{"compound": "gaseous GaH2(NH3)", "system": "name: amminedihydridogallium", "method": "ωB97M-V without VV10//ωB97X-D3(BJ)", "electric dipole moment [D]": 4.82}
{"compound": "gaseous Sb(OH)", "system": "name: hydroxoantimony", "method": "ωB97M-V without VV10//ωB97X-D3(BJ)", "electric dipole moment [D]": 1.51}
{"compound": "pair of neutral Br and Kr atoms in vacuum", "system": "lowest-lying state found, taken as positive with the positive pole at Kr", "method": "scalar-relativistic r²SCAN", "dipole moment at a separation of 1.3 Å [D]": 0.15, "dipole moment at a separation of 1.4 Å [D]": 0.15, "dipole moment at a separation of 1.5 Å [D]": -0.09, "dipole moment at a separation of 1.6 Å [D]": -1.01, "dipole moment at a separation of 1.8 Å [D]": 1.36, "dipole moment at a separation of 2 Å [D]": 2.01}
{"compound": "pair of neutral H and Ni atoms in vacuum", "system": "lowest-lying state found, taken as positive with the positive pole at Ni", "method": "scalar-relativistic r²SCAN", "dipole moment at a separation of 0.6 Å [D]": 1.20, "dipole moment at a separation of 0.7 Å [D]": 1.32, "dipole moment at a separation of 0.8 Å [D]": 1.43, "dipole moment at a separation of 0.9 Å [D]": 1.55, "dipole moment at a separation of 1 Å [D]": 1.65, "dipole moment at a separation of 1.1 Å [D]": 1.75}
{"compound": "gaseous RuHI(CO)3", "method": "ωB97X-D3(BJ)", "electric dipole moment [D]": 2.82}
{"compound": "gaseous Al(iPr)3", "method": "PBE0-D3(BJ)", "molecular dipole moment [D]": 0.14, "highest occupied molecular orbital eigenvalue, ε_HOMO [eV]": -6.53, "computed HOMO-LUMO energy gap [eV]": 5.87, "zero-point vibrational energy [kJ mol⁻¹]": 730.2, "standard-state entropy at 298 K [J/(mol K)]": 526, "harmonic IR peak position of the most intense band [1/cm]": 3006}
{"compound": "gaseous Ga(dmamp)3", "system": "dmamp: 1-dimethylamino-2-methyl-2-propoxo", "method": "PBE0-D3(BJ)", "molecular dipole moment [D]": 1.08, "highest occupied molecular orbital eigenvalue, ε_HOMO [eV]": -5.83, "computed HOMO-LUMO energy gap [eV]": 5.60, "zero-point vibrational energy [kJ mol⁻¹]": 1581.1, "standard-state entropy at 298 K [J/(mol K)]": 794, "harmonic IR peak position of the most intense band [1/cm]": 3013}
{"compound": "gaseous LuF3", "system": "name: lutetium trifluoride", "method": "ωB97M-V without VV10//ωB97X-D3(BJ)", "electric dipole moment [D]": 0.32}